Simulation summary

Crystal	System	Method	Remark	C_Q (e²qQ/h) of ¹⁷O [MHz]
InGaZnO₄ quenched into the amorphous state at 3 K ps⁻¹	O atom (bonded to 3 In and 1 Zn at 2.11 to 2.49 Å), defect-free, quenched sample 5	r2SCAN with semicore states	such values missed their lab check; a learned potential made the glass	4.97